compound  space group  case  functional  remark  density of states within about 0.4 eV of the Fermi level [states/eV per atom]
iridium nickel arsenide IrNiAs  P4/nmm, No. 129  neutral Ir antisite on the Ni site, 24-atom simulation cell  DFT (PBE)  doubtful  0.341